First-principles data

Compound & Space group & Case & Method & Distance from F to its nearest atom (in the bulk, charge +2) [Å] & Löwdin charge of F (in the bulk, charge +2) [e] \\
\hline
GaN & P6$_3$mc & F substituting for N at an a-type threading edge dislocation (TED), Burgers vector 1/3⟨11-20⟩, line along [0001], glide plane (1-100), core structure: 8 ring, one defect per 10.4 Å of line & r²SCAN & 2.21 & -0.41 \\